Relaxed structures from a DFT study of Ge on Al's site at the Sb core of the 90° Shockley partial in AlSb (F-43m)

They can include metastable forms and reference structures, such as a clean host or a free molecule. Learned potentials proposed many of the starting structures, and made any amorphous part.

The defect in the dipole's cell (Al287GeSb288, charge +1), relaxed in r2SCAN:
576
Lattice="21.3824 -21.4636 0.0156 23.9224 21.4636 -0.0279 0 0 17.4789" pbc="T T T"
Al 24.739 -17.426 0.014
Sb 24.627 -14.752 0.01
Al 19.565 -13.876 0.007
Al 27.113 -13.809 0.007
Sb 11.95 -11.218 0.013
Sb 19.548 -11.192 0.009
Sb 27.089 -11.148 0.008
Al 22.077 -10.292 0.009
Sb 22.123 -7.612 0.012
Sb 29.626 -7.607 0.01
Al 9.382 -6.688 0.014
Al 17.091 -6.716 0.004
Al 24.648 -6.706 0.012
Al 32.138 -6.745 0.025
Sb 32.214 -4.078 0.04
Sb 39.487 -4.139 0.002
Sb 9.291 -4 0.018
Sb 17.223 -4.034 0.004
Sb 24.774 -4.029 0.015
Al 4.185 -3.127 0.007
Al 19.791 -3.144 0.01
Al 27.299 -3.115 0.014
Sb 20.148 -0.48 0.008
Sb 27.598 -0.445 0.007
Al 1.249 0.456 0.004
Al 22.68 0.454 0
Al 30.125 0.483 -0.006
Sb 38.517 3.012 -0.01
Sb 23.012 3.117 0.008
Sb 30.586 3.129 0.021
Sb 15.619 3.258 0.004
Al 25.548 4.036 0.014
Al 18.123 4.074 0.007
Sb 33.287 6.644 0.028
Sb 18.198 6.727 0.011
Sb 25.678 6.712 0.007
Al 35.845 7.524 -0.007
Al 20.702 7.607 0.004
Al 28.213 7.607 0.014
Sb 13.212 10.26 -0.01
Sb 20.73 10.272 0.004
Sb 28.262 10.288 0.001
Al 15.724 11.108 0.03
Al 23.233 11.181 -0.005
Al 30.797 11.172 0.011
Sb 23.197 13.856 -0.013
Sb 30.777 13.861 -0.007
Al 18.188 14.668 -0.006
Al 25.706 14.756 -0.015
Al 34.711 -3.199 0.14
Sb 3.812 -0.456 0.071
Al 8.656 0.462 0.082
Al 33.19 3.941 0.091
Sb 15.703 13.758 0.07
Sb 35.21 -0.565 0.313
Al 15.105 0.668 0.295
Al 12.718 0.669 1.449
Sb 13.323 -3.913 2.033
Al 13.264 -6.627 2.121
Sb 37.81 -0.625 2.109
Sb 31.305 -0.488 2.146
Al 42.779 0.451 2.109
Sb 11.927 3.173 2.074
Al 7.056 4.095 2.146
Al 9.469 7.647 2.132
Sb 23.942 20.997 2.141
Sb 18.46 -18.345 2.169
Al 20.973 -17.432 2.184
Sb 20.855 -14.758 2.187
Sb 28.359 -14.712 2.175
Al 15.735 -13.915 2.192
Al 23.367 -13.857 2.19
Sb 15.743 -11.208 2.187
Sb 23.337 -11.183 2.191
Sb 30.831 -11.166 2.176
Al 10.694 -10.263 2.203
Al 18.282 -10.298 2.197
Al 25.846 -10.274 2.195
Al 33.351 -10.34 2.187
Sb 33.348 -7.695 2.19
Sb 18.332 -7.607 2.205
Sb 25.882 -7.604 2.195
Sb 10.712 -7.543 2.194
Al 20.876 -6.717 2.201
Al 28.396 -6.716 2.192
Sb 5.501 -4.002 2.2
Sb 21.009 -4.035 2.211
Sb 28.496 -4.042 2.193
Al 31.006 -3.16 2.204
Al 38.292 -3.223 2.197
Al 8.026 -3.063 2.238
Al 15.963 -3.094 2.169
Al 23.554 -3.124 2.203
Sb 23.851 -0.453 2.211
Al 19.021 0.448 2.221
Al 5.099 0.469 2.24
Al 26.39 0.477 2.193
Sb 4.602 3.121 2.182
Sb 19.285 3.114 2.196
Sb 26.791 3.136 2.204
Al 37.152 3.851 2.179
Al 21.8 4.022 2.199
Al 29.361 4.026 2.225
Al 14.377 4.153 2.166
Sb 37.119 6.579 2.173
Sb 21.922 6.694 2.191
Sb 29.479 6.708 2.202
Sb 14.443 6.792 2.193
Al 16.963 7.599 2.198
Al 24.436 7.61 2.193
Al 32.042 7.559 2.229
Sb 16.977 10.25 2.209
Sb 24.483 10.288 2.184
Sb 32.084 10.267 2.196
Al 19.476 11.149 2.188
Al 27.003 11.192 2.185
Sb 19.442 13.813 2.183
Sb 26.984 13.874 2.174
Al 21.929 14.737 2.17
Al 29.509 14.776 2.179
Sb 21.815 17.41 2.154
Al 24.299 18.325 2.151
Al 35.836 -6.809 2.266
Sb 35.823 -4.156 2.344
Sb 16.508 -0.46 2.27
Sb 34.505 3 2.266
Sb 7.703 -0.387 2.409
Al 33.842 0.37 2.422
Sb 12.77 -0.416 3.985
Al 39.058 0.441 4.21
Sb 14.511 -7.538 4.342
Al 12.151 -3.029 4.271
Sb 41.613 -0.467 4.305
Al 1.252 0.464 4.339
Al 30.118 0.451 4.306
Sb 15.548 3.122 4.329
Sb 38.571 3.091 4.342
Al 41.098 4.02 4.331
Al 10.731 4.135 4.286
Sb 10.715 6.787 4.307
Sb 25.577 17.424 4.339
Al 20.575 18.325 4.341
Sb 22.24 -18.336 4.37
Al 24.737 -17.425 4.376
Sb 17.066 -14.764 4.369
Sb 24.619 -14.757 4.376
Al 19.591 -13.864 4.374
Al 27.116 -13.854 4.374
Sb 11.959 -11.205 4.383
Sb 19.565 -11.185 4.376
Sb 27.076 -11.191 4.376
Al 14.485 -10.253 4.363
Al 22.09 -10.289 4.378
Al 29.58 -10.315 4.366
Sb 29.582 -7.663 4.375
Sb 22.135 -7.612 4.38
Al 32.102 -6.874 4.374
Al 17.074 -6.677 4.387
Al 24.656 -6.703 4.38
Al 9.457 -6.572 4.384
Sb 32.108 -4.242 4.361
Sb 39.512 -4.114 4.381
Sb 17.172 -3.985 4.401
Sb 24.785 -4.028 4.382
Sb 9.483 -3.833 4.388
Al 4.158 -3.136 4.371
Al 19.763 -3.123 4.395
Al 27.309 -3.123 4.379
Sb 3.792 -0.463 4.367
Sb 27.597 -0.452 4.369
Al 15.273 0.445 4.437
Al 22.678 0.454 4.428
Sb 23.02 3.119 4.387
Sb 30.651 3.094 4.399
Sb 8.236 3.256 4.358
Al 18.056 4.008 4.374
Al 25.555 4.04 4.388
Sb 33.316 6.618 4.422
Sb 18.168 6.676 4.379
Sb 25.69 6.72 4.378
Al 35.865 7.542 4.363
Al 20.676 7.577 4.372
Al 28.225 7.624 4.381
Al 13.212 7.655 4.374
Sb 20.717 10.245 4.366
Sb 13.208 10.301 4.377
Sb 28.286 10.313 4.369
Al 15.729 11.124 4.389
Al 23.218 11.169 4.366
Al 30.825 11.217 4.37
Sb 15.716 13.772 4.409
Sb 23.188 13.844 4.354
Sb 30.841 13.924 4.357
Al 18.199 14.689 4.373
Al 25.693 14.748 4.353
Al 34.547 -3.304 4.535
Sb 20.118 -0.457 4.465
Al 33.288 3.903 4.466
Al 8.805 0.671 4.663
Sb 34.07 -0.676 4.987
Al 11.182 0.666 5.813
Sb 31.449 -0.644 6.335
Sb 37.995 -0.506 6.427
Sb 15.771 -11.163 6.545
Al 13.261 -6.621 6.547
Sb 5.477 -4.026 6.549
Sb 13.316 -3.906 6.539
Al 30.996 -3.269 6.539
Al 38.254 -3.192 6.534
Al 42.849 0.469 6.481
Sb 11.908 3.174 6.453
Al 14.4 4.058 6.521
Sb 14.428 6.721 6.543
Sb 37.191 6.685 6.546
Al 9.475 7.639 6.508
Al 19.474 11.125 6.55
Al 26.998 11.185 6.548
Sb 19.457 13.786 6.537
Sb 26.974 13.865 6.538
Al 21.936 14.737 6.54
Al 29.498 14.757 6.534
Sb 21.835 17.413 6.523
Al 24.319 18.333 6.529
Sb 24.013 21.011 6.519
Sb 18.466 -18.336 6.554
Al 20.98 -17.43 6.562
Sb 20.86 -14.755 6.564
Sb 28.357 -14.707 6.575
Al 15.794 -13.855 6.556
Al 23.372 -13.86 6.566
Sb 23.336 -11.185 6.566
Sb 30.833 -11.168 6.551
Al 10.696 -10.257 6.566
Al 18.309 -10.278 6.56
Al 25.845 -10.281 6.56
Al 33.343 -10.312 6.58
Sb 33.343 -7.663 6.586
Sb 18.355 -7.595 6.558
Sb 25.876 -7.612 6.567
Sb 10.712 -7.541 6.566
Al 35.857 -6.843 6.612
Al 20.897 -6.708 6.565
Al 28.391 -6.741 6.564
Sb 28.477 -4.075 6.567
Sb 21.034 -4.031 6.566
Al 7.997 -3.088 6.555
Al 15.929 -3.062 6.609
Al 23.583 -3.12 6.574
Sb 23.941 -0.455 6.59
Al 18.829 0.448 6.639
Al 4.913 0.473 6.583
Al 26.484 0.475 6.587
Sb 4.591 3.138 6.552
Sb 19.257 3.102 6.565
Sb 26.812 3.14 6.569
Al 21.78 4.013 6.562
Al 29.379 4.025 6.56
Al 37.287 3.996 6.557
Al 7.06 4.1 6.571
Sb 21.912 6.688 6.558
Sb 29.486 6.71 6.562
Al 16.94 7.581 6.558
Al 24.428 7.605 6.556
Al 32.041 7.583 6.577
Sb 16.968 10.238 6.567
Sb 24.478 10.282 6.55
Sb 32.083 10.285 6.557
Sb 35.833 -4.195 6.662
Sb 7.419 -0.455 6.659
Sb 34.745 3.067 6.653
Sb 16.216 -0.387 6.778
Al 35.537 0.479 6.88
Sb 11.148 -0.442 8.341
Al 11.815 -3.055 8.633
Al 39.188 0.431 8.589
Al 10.739 4.118 8.647
Sb 17.067 -14.754 8.748
Al 27.116 -13.805 8.749
Sb 27.094 -11.144 8.749
Al 14.499 -10.276 8.736
Al 29.606 -10.267 8.737
Sb 14.544 -7.578 8.712
Al 17.1 -6.705 8.747
Sb 39.515 -4.15 8.682
Sb 17.229 -4.025 8.747
Al 4.19 -3.126 8.75
Sb 41.698 -0.476 8.678
Sb 27.831 -0.447 8.706
Al 30.461 0.447 8.686
Al 22.698 0.455 8.749
Sb 8.292 3.138 8.729
Sb 23.014 3.121 8.746
Sb 30.701 3.117 8.717
Sb 38.586 3.071 8.742
Sb 15.614 3.259 8.743
Al 25.55 4.039 8.741
Al 41.106 4.027 8.726
Al 18.116 4.079 8.746
Sb 18.193 6.731 8.746
Sb 25.678 6.715 8.742
Sb 10.705 6.769 8.691
Al 13.212 7.619 8.728
Al 20.698 7.608 8.742
Al 28.213 7.609 8.738
Al 35.873 7.564 8.731
Sb 13.209 10.27 8.738
Sb 20.73 10.27 8.739
Sb 28.262 10.29 8.735
Al 23.232 11.183 8.735
Al 30.797 11.178 8.738
Sb 23.201 13.857 8.727
Sb 30.777 13.866 8.728
Al 18.205 14.656 8.711
Al 25.708 14.758 8.727
Sb 25.601 17.435 8.717
Al 20.577 18.306 8.705
Sb 22.244 -18.335 8.753
Al 24.74 -17.423 8.758
Sb 24.63 -14.749 8.753
Al 19.593 -13.855 8.752
Sb 11.961 -11.188 8.756
Sb 19.566 -11.172 8.752
Al 22.093 -10.277 8.752
Sb 22.141 -7.598 8.756
Sb 29.636 -7.6 8.751
Al 9.382 -6.686 8.753
Al 24.668 -6.693 8.756
Al 32.149 -6.734 8.769
Sb 32.216 -4.057 8.77
Sb 9.289 -3.997 8.757
Sb 24.813 -4.013 8.76
Al 19.799 -3.137 8.755
Al 27.351 -3.104 8.759
Sb 3.826 -0.453 8.82
Sb 20.16 -0.474 8.755
Al 1.27 0.464 8.763
Al 8.652 0.464 8.819
Al 33.311 3.944 8.783
Sb 33.325 6.65 8.752
Al 15.727 11.106 8.754
Sb 15.714 13.756 8.776
Al 34.751 -3.29 8.904
Al 15.098 0.668 9.035
Sb 35.324 -0.675 9.326
Al 12.712 0.669 10.188
Sb 37.929 -0.709 10.635
Sb 13.322 -3.909 10.773
Sb 11.924 3.173 10.813
Sb 18.473 -18.337 10.937
Al 20.986 -17.423 10.94
Sb 20.863 -14.75 10.937
Sb 28.359 -14.709 10.918
Al 15.75 -13.9 10.933
Al 23.375 -13.849 10.936
Sb 15.751 -11.195 10.929
Sb 23.347 -11.173 10.935
Sb 30.829 -11.161 10.921
Al 10.696 -10.256 10.946
Al 18.291 -10.289 10.938
Al 25.858 -10.261 10.938
Al 33.343 -10.329 10.937
Sb 33.339 -7.679 10.949
Sb 18.341 -7.599 10.946
Sb 25.904 -7.588 10.939
Sb 10.712 -7.538 10.937
Al 20.887 -6.709 10.942
Al 28.421 -6.693 10.937
Al 13.264 -6.623 10.864
Sb 5.501 -4.003 10.943
Sb 28.55 -4.015 10.946
Al 38.3 -3.348 10.886
Al 15.961 -3.092 10.909
Al 23.579 -3.115 10.94
Sb 23.935 -0.448 10.926
Al 26.512 0.463 10.882
Al 42.816 0.465 10.89
Sb 4.603 3.123 10.925
Sb 19.282 3.12 10.932
Sb 26.813 3.133 10.912
Al 37.183 3.888 10.925
Al 21.798 4.028 10.932
Al 29.381 4.018 10.898
Al 7.057 4.097 10.887
Al 14.375 4.153 10.905
Sb 37.135 6.606 10.913
Sb 21.92 6.699 10.929
Sb 29.487 6.704 10.912
Sb 14.442 6.791 10.932
Al 16.962 7.6 10.934
Al 24.434 7.613 10.927
Al 32.042 7.578 10.932
Al 9.469 7.651 10.875
Sb 16.976 10.251 10.941
Sb 24.482 10.29 10.923
Sb 32.084 10.281 10.921
Al 19.477 11.141 10.923
Al 27.003 11.192 10.921
Sb 19.448 13.804 10.91
Sb 26.984 13.874 10.915
Al 21.933 14.733 10.911
Al 29.509 14.775 10.918
Sb 21.821 17.406 10.896
Al 24.305 18.325 10.898
Sb 23.966 20.999 10.904
Al 35.859 -6.899 11.001
Sb 21.028 -4.027 10.95
Al 8.026 -3.064 10.98
Al 31.073 -3.128 10.969
Sb 16.503 -0.458 11.007
Sb 31.506 -0.463 10.98
Al 5.103 0.471 10.991
Al 19.015 0.454 10.955
Sb 34.535 3.085 11.029
Sb 35.848 -4.266 11.087
Sb 7.706 -0.387 11.15
Al 34.037 0.468 11.334
Sb 12.767 -0.415 12.725
Al 12.149 -3.028 13.012
Sb 41.517 -0.481 13.011
Al 38.905 0.364 12.973
Al 10.732 4.133 13.027
Sb 10.714 6.783 13.047
Sb 22.251 -18.334 13.122
Al 24.746 -17.417 13.122
Sb 17.04 -14.793 13.116
Sb 24.628 -14.747 13.12
Al 19.572 -13.879 13.12
Al 27.125 -13.837 13.117
Sb 11.956 -11.212 13.126
Sb 19.558 -11.197 13.118
Sb 27.093 -11.168 13.119
Al 14.481 -10.259 13.107
Al 22.086 -10.292 13.12
Al 29.598 -10.276 13.11
Sb 22.14 -7.613 13.12
Sb 29.621 -7.612 13.124
Sb 14.509 -7.543 13.084
Al 32.138 -6.772 13.138
Al 17.072 -6.68 13.127
Al 24.663 -6.697 13.121
Al 9.456 -6.572 13.126
Sb 39.515 -4.152 13.103
Sb 17.172 -3.986 13.138
Sb 24.805 -4.021 13.122
Sb 9.482 -3.835 13.13
Al 4.157 -3.139 13.116
Al 19.763 -3.122 13.125
Al 27.335 -3.11 13.124
Sb 3.793 -0.466 13.118
Sb 27.653 -0.44 13.109
Al 1.255 0.464 13.104
Al 22.693 0.453 13.125
Al 30.179 0.503 13.067
Sb 38.521 3.029 13.093
Sb 15.551 3.123 13.067
Sb 23.026 3.119 13.112
Sb 30.598 3.148 13.118
Sb 8.238 3.254 13.098
Al 18.057 4.013 13.113
Al 25.564 4.035 13.103
Al 41.063 3.987 13.089
Sb 18.167 6.681 13.119
Sb 25.693 6.715 13.105
Sb 33.288 6.678 13.144
Al 35.854 7.532 13.105
Al 20.676 7.581 13.114
Al 28.229 7.616 13.101
Al 13.211 7.65 13.113
Sb 13.207 10.294 13.116
Sb 20.714 10.25 13.11
Sb 28.286 10.306 13.1
Al 15.734 11.096 13.135
Al 23.218 11.167 13.107
Al 30.824 11.215 13.105
Sb 23.185 13.842 13.099
Sb 30.84 13.922 13.096
Al 18.205 14.655 13.104
Al 25.692 14.744 13.096
Sb 25.574 17.42 13.086
Al 20.565 18.318 13.075
Sb 32.199 -4.107 13.153
Sb 20.128 -0.457 13.184
Al 15.271 0.447 13.175
Al 33.19 3.989 13.171
Sb 15.724 13.737 13.165
Al 34.701 -3.288 13.289
Al 8.807 0.669 13.403
Sb 35.154 -0.649 13.553
Al 11.185 0.665 14.558
Sb 37.832 -0.649 15.169
Al 42.756 0.441 15.217
Sb 11.911 3.173 15.193
Al 9.474 7.636 15.246
Sb 18.45 -18.353 15.296
Al 20.968 -17.438 15.302
Sb 20.851 -14.762 15.305
Sb 28.357 -14.709 15.314
Al 15.72 -13.936 15.297
Al 23.366 -13.859 15.305
Sb 15.736 -11.224 15.284
Sb 23.339 -11.182 15.305
Sb 30.828 -11.172 15.29
Al 10.693 -10.263 15.308
Al 18.278 -10.313 15.298
Al 25.849 -10.268 15.3
Al 33.337 -10.323 15.315
Sb 33.335 -7.677 15.326
Sb 18.337 -7.623 15.295
Sb 25.891 -7.595 15.307
Sb 10.711 -7.546 15.307
Al 20.88 -6.724 15.3
Al 28.407 -6.7 15.308
Al 13.259 -6.624 15.287
Sb 5.477 -4.032 15.291
Sb 21.02 -4.044 15.297
Sb 28.519 -4.024 15.317
Sb 13.316 -3.909 15.278
Al 38.26 -3.288 15.279
Al 31.045 -3.158 15.333
Al 7.997 -3.091 15.297
Al 15.929 -3.062 15.345
Al 23.566 -3.128 15.3
Sb 23.903 -0.461 15.303
Sb 31.291 -0.465 15.281
Al 4.92 0.472 15.326
Al 26.43 0.48 15.288
Sb 4.598 3.137 15.293
Sb 19.263 3.102 15.3
Sb 26.786 3.143 15.302
Al 37.127 3.8 15.297
Al 21.789 4.01 15.296
Al 29.34 4.047 15.309
Al 7.065 4.099 15.311
Al 14.404 4.055 15.261
Sb 37.1 6.545 15.285
Sb 14.432 6.716 15.281
Sb 21.916 6.687 15.296
Sb 29.47 6.725 15.301
Al 16.943 7.578 15.305
Al 24.434 7.597 15.292
Al 32.023 7.596 15.325
Sb 16.969 10.234 15.322
Sb 24.48 10.276 15.289
Sb 32.076 10.293 15.3
Al 19.472 11.131 15.297
Al 27.001 11.175 15.286
Sb 19.445 13.793 15.294
Sb 26.975 13.856 15.278
Al 21.927 14.738 15.282
Al 29.499 14.75 15.276
Sb 21.816 17.414 15.267
Al 24.301 18.333 15.269
Sb 23.951 21.008 15.253
Al 35.854 -6.893 15.37
Sb 7.425 -0.458 15.401
Al 18.836 0.448 15.364
Sb 34.432 2.996 15.366
Sb 35.833 -4.264 15.45
Sb 16.221 -0.388 15.513
Ge 33.846 0.327 15.621
Sb 11.152 -0.444 17.084
Sb 14.537 -7.595 17.448
Al 11.817 -3.058 17.373
Sb 41.56 -0.489 17.397
Al 38.974 0.347 17.44
Al 41.046 3.99 17.449
Al 10.741 4.116 17.386
Sb 10.707 6.765 17.428
Al 20.549 18.308 17.448
Sb 22.244 -18.341 17.484
Sb 17.034 -14.789 17.482
Al 14.485 -10.297 17.472
Al 29.6 -10.272 17.475
Sb 8.296 3.136 17.469
Al 13.215 7.612 17.464
Sb 25.595 17.433 17.451
